First-principles data

crystal, symmetry, case, method, remark, result, experiment
ScAlN₂, P4/mmm, "(110) face, 8.6 Å thick", DFT (PBE), doubtful: it includes the strain energy of another functional's geometry, E_surf 0.9 J m-2, -
Al₃GaP₂As₂, Fmm2, -, DFT (PBE), -, volume per atom 22 Å³ per atom, -
FeSe, P6₃mc, -, DFT (PBE), not the ground state, density of states within about 0.2 eV of the Fermi energy 1.906 states/eV per atom; ⟨vF⟩ 1.297 10⁵ m/s; spin polarization around the Fermi energy -71.44 %; maximum local spin moment 3.171 μB, -
Al₂PSb, P3m1, "(112̄0) face, 6.1 Å thick", HSE06@PBE, -, E_vac − E_CBM 4.3 eV, -
Ca₂InN, Cmcm, -, DFT (PBEsol), -, density of states within about 0.4 eV of the Fermi energy 0.276 states/eV per atom, -
A-type Y₂O₃, P3̄m1, "(112̄0) face, 9.2 Å thick", HSE06@PBE, -, E_vac − E_CBM 1.3 eV, Y2O3 (Ia-3): electron affinity = 1.84 eV
ZrTi3O8, P2, "neutral Ti interstitial, 24-atom cell", DFT (PBEsol), doubtful, total spin moment per cell 0.406 μB; maximum local spin moment 0.137 μB, -
Mo, Im3̄m, "lead substitutional, 1 in every 32 substituted", PET-MAD-S 1.6 (machine-learned potential), -, energy of substitution 2.0 eV, -
θ-Al₂Cu, -, "(101) face, 3.8 Å thick", WC, doubtful: it includes the strain energy of another functional's geometry, E_surf 1.3 J m-2, -
TaWMoN₃, P3m1, "oxygen at the nitrogen position (next to 3 Mo and 3 Ta), 1 in every 12 substituted", DFT (PBE), -, energy of substitution -1.3 eV, -
Cd₃Zn₂S₃Se₂, R3m, "(112̄0) face, 6.1 Å thick", SCAN, -, E_vac − E_VBM 6.0 eV, -
B2 HfOs, -, "(110) face, 4.6 Å thick", DFT (PBE), doubtful, density of states within about 0.2 eV of the Fermi energy 0.622 states/eV per atom, -
Ba₂SrTi₃O₉, Pmm2, "tantalum at the titanium position (site 1 of 2), doped with 8.33% tantalum", DFT (PBE), -, a-axis lattice constant 3.990 Å; b-axis length 11.96 Å; c-axis lattice parameter 4.083 Å; average distance from the dopant site to its 5 nearest neighbors 1.980 Å; relative change in volume per atom -0.005 %, -
monoclinic NaOH, -, "(010) face, 6.7 Å thick", r2SCAN meta-GGA, doubtful: it includes the strain energy of another functional's geometry, E_surf 0.5 J m-2, -
MgO, Fm-3m, "(001) surface, 8.4 Å film", HSE03, -, E_vac − E_VBM 6.2 eV, MgO (Fm-3m): ionisation energy = 6.7 eV (MIES)
ReGe₂, C2/m, "(100) face, 16.0 Å thick", r2SCAN meta-GGA, -, work function Φ 4.7 eV, -